Calculated properties

When AgNdPb (P6<sub>3</sub>mc) is calculated with r2SCAN meta-GGA, the free-carrier plasma energy without interband screening is 1.63 eV, the lowest principal unscreened plasma frequency is 1.15 eV, the lowest plasmon energy is 10.94 eV, the fraction of incident sunlight absorbed by an opaque specimen is 47 %, the light transmittance τ<sub>v</sub> of a 10 nm layer is 21 % and the spectral width of the hyperbolic regime is 0.00 eV.
We ran r2SCAN+U on FeO<sub>6</sub>Sr<sub>2</sub>Zr (P4/mmm) and found that its free-carrier plasma energy without interband screening is 2.10 eV, its lowest principal unscreened plasma frequency is 1.46 eV, its lowest plasmon energy is 1.19 eV, its transparency window width above the plasmon energy is 0.94 eV, its fraction of incident sunlight absorbed by an opaque specimen is 80 % and its light transmittance τ<sub>v</sub> of a 10 nm layer is 81 %.
We ran r2SCAN meta-GGA on NpSi<sub>3</sub> (Pm-3m) and found that its free-carrier plasma energy without interband screening is 3.20 eV, its lowest plasmon energy is 17.92 eV, its plasmonic figure of merit −ε′/ε″ at 633 nm is 0.21, its fraction of incident sunlight absorbed by an opaque specimen is 35 %, its light transmittance τ<sub>v</sub> of a 10 nm layer is 12 % and its mean imaginary dielectric constant ε₂ due to interband transitions at wavelengths of 800 to 2500 nm is 54.
We ran r2SCAN meta-GGA on AgCuTi<sub>4</sub> (P4/mmm) and found that its free-carrier plasma energy without interband screening is 3.02 eV, its lowest principal unscreened plasma frequency is 2.68 eV, its lowest plasmon energy is 12.35 eV, its plasmonic figure of merit −ε′/ε″ at 633 nm is 0.05, its fraction of incident sunlight absorbed by an opaque specimen is 40 % and its light transmittance τ<sub>v</sub> of a 10 nm layer is 16 %.
When Mg2Ni4C (I41/amd) is calculated with r2SCAN meta-GGA, the free-carrier plasma energy without interband screening is 3.06 eV, the lowest principal unscreened plasma frequency is 1.62 eV, the lowest plasmon energy is 15.65 eV, the plasmonic figure of merit −ε′/ε″ at 633 nm is 0.34, the fraction of incident sunlight absorbed by an opaque specimen is 41 % and the light transmittance τ<sub>v</sub> of a 10 nm layer is 33 %.
When La<sub>2</sub>RuSr (P-3m1) is calculated with r2SCAN meta-GGA, the free-carrier plasma energy without interband screening is 2.42 eV, the lowest principal unscreened plasma frequency is 2.28 eV, the lowest plasmon energy is 9.67 eV, the plasmonic figure of merit −ε′/ε″ at 633 nm is 0.00, the fraction of incident sunlight absorbed by an opaque specimen is 47 % and the light transmittance τ<sub>v</sub> of a 10 nm layer is 28 %.
When GaInPt (Pnma) is calculated with r2SCAN meta-GGA, the free-carrier plasma energy without interband screening is 7.50 eV, the lowest principal unscreened plasma frequency is 7.36 eV, the lowest plasmon energy is 13.88 eV, the plasmonic figure of merit −ε′/ε″ at 633 nm is 2.0, the fraction of incident sunlight absorbed by an opaque specimen is 25 % and the light transmittance τ<sub>v</sub> of a 10 nm layer is 49 %.
We ran r2SCAN meta-GGA on Fe2GaSi (Pm-3m) and found that its free-carrier plasma energy without interband screening is 4.87 eV, its lowest plasmon energy is 21.74 eV, its fraction of incident sunlight absorbed by an opaque specimen is 49 %, its light transmittance τ<sub>v</sub> of a 10 nm layer is 26 % and its mean imaginary dielectric constant ε₂ due to interband transitions at wavelengths of 800 to 2500 nm is 8.1.
When CoNiSi<sub>4</sub>Th<sub>2</sub> (Amm2) is calculated with r2SCAN meta-GGA, the free-carrier plasma energy without interband screening is 3.34 eV, the lowest principal unscreened plasma frequency is 3.04 eV, the lowest plasmon energy is 16.66 eV, the fraction of incident sunlight absorbed by an opaque specimen is 44 %, the light transmittance τ<sub>v</sub> of a 10 nm layer is 25 % and the spectral width of the hyperbolic regime is 0.00 eV.
We ran r2SCAN meta-GGA on Ca<sub>2</sub>Pd<sub>6</sub>Sn (P-3m1) and found that its free-carrier plasma energy without interband screening is 4.34 eV, its lowest principal unscreened plasma frequency is 3.71 eV, its plasmonic figure of merit −ε′/ε″ at 633 nm is 0.30, its fraction of incident sunlight absorbed by an opaque specimen is 40 %, its light transmittance τ<sub>v</sub> of a 10 nm layer is 29 % and its spectral width of the hyperbolic regime is 0.00 eV.
We ran r2SCAN meta-GGA on AuMgPdSc (F-43m) and found that its free-carrier plasma energy without interband screening is 6.59 eV, its lowest plasmon energy is 11.32 eV, its plasmonic figure of merit −ε′/ε″ at 633 nm is 1.2, its fraction of incident sunlight absorbed by an opaque specimen is 28 %, its light transmittance τ<sub>v</sub> of a 10 nm layer is 54 % and its mean imaginary dielectric constant ε₂ due to interband transitions at wavelengths of 800 to 2500 nm is 26.
When La4Pd10In21 (C2/m) is calculated with r2SCAN meta-GGA, the free-carrier plasma energy without interband screening is 3.33 eV, the lowest principal unscreened plasma frequency is 1.96 eV, the lowest plasmon energy is 12.08 eV, the plasmonic figure of merit −ε′/ε″ at 633 nm is 0.28, the fraction of incident sunlight absorbed by an opaque specimen is 37 % and the light transmittance τ<sub>v</sub> of a 10 nm layer is 21 %.